Calculated properties

Within r2SCAN+rVV10, SrAg2SnSe4 (I222) is found to have a number of 4d electrons per silver atom in filled states of 9.8, a barycentre of the filled part of the Ag 4d band referenced to the valence band edge Ev of -4.58 eV, a number of 5s electrons per tin atom in filled states of 1.3, a barycentre of the filled part of the Sn 5s band referenced to the valence band edge Ev of -9.50 eV, a number of 5p electrons per tin atom in filled states of 2.1 and a number of 4p electrons per selenium atom in filled states of 4.8.
Within DFT-r2SCAN, LaV2Ge2 (I4/mmm) is found to have a free-carrier plasma frequency of 2.40 eV, an rms electron group velocity at EF of 2.56 ×10⁵ m/s, a product of resistivity and mean free path of 24.1 ×10⁻¹⁶ Ω m², a lowest free-carrier plasma energy of 1.03 eV, a highest plasma frequency ωp in any direction of 2.84 eV and a ρλ along the most favorable axis of 17.7 ×10⁻¹⁶ Ω m².
Within r2SCAN+rVV10, C32H20N4 (P-1) is found to have a hole mass 12° off the a-axis of 0.86 m0 and an effective mass of holes at 15° to the ab-plane normal of 4.5 m0.
Within DFT-r2SCAN, Zn6InGa6 (Immm) is found to have a product of resistivity and electron mean free path along the least favourable axis of 11.5 ×10⁻¹⁶ Ω m².
NaLi2MnO4 (Pmn21) was studied in r2SCAN+U, where its E_above_hull equals 46 meV/atom and its ρ equals 2.86 g cm⁻³.
Within DFT-r2SCAN, Fe3Si (triiron silicide) (Fm-3m) is found to have a color coordinate L* of 84, a CIELAB a* of -3, a CIE 1976 b* coordinate of 7 and a colour coordinate C* (CIELAB) of 8.
Within DFT-r2SCAN, Cs2Nb3F9 (C2/m) is found to have an E_above_hull of 0.0 meV/atom, a crystal binding energy relative to isolated atoms of 5.08 eV atom⁻¹ and a ρ of 4.31 g cm⁻³.
Ni2Sn5 (C2/c) was studied in DFT-r2SCAN, where its mean net atomic charge of Ni from Bader analysis equals -0.49 e and its mean net atomic charge of Sn from Bader analysis equals 0.19 e.